{"compound": "OSiO* on the Ni-terminated δ-Ni2Si(100) surface (axes b < a < c)", "method": "rev-vdW-DF2", "shortest O–Ni bond length between adsorbate and surface [Å]": 1.96, "shortest Si–Ni bond length between adsorbate and surface [Å]": 2.17, "nearest-neighbour distance from adsorbate Si to surface Si [Å]": 2.58, "shortest O–Si bond length between adsorbate and surface [Å]": 1.75, "max. O-Si bond length (adsorbate) [Å]": 1.67}
{"compound": "EtOH/Ni(111) (clean surface)", "system": "molecularly adsorbed at 1.20 per nm²", "method": "rev-vdW-DF2", "shortest bond from adsorbate O to surface Ni [Å]": 2.11}